Crystal	System	Method	Remark	Isotropic hyperfine coupling to arsenic-75 [MHz]	⁷⁵As anisotropic hyperfine constant b (A∥ = a + 2b) [MHz]
gallium monoarsenide (GaAs)	N interstitial defect, charge 0, spin 1/2, about C2v symmetry, nucleus: As with 1 N at 1.78 Å and 2 Ga at 2.41 Å, with the most spin	r2SCAN on HSE06 geometries	the isotropic part lacks core polarization; in a test radical the isotropic part was over 25% off the all-electron value	124	226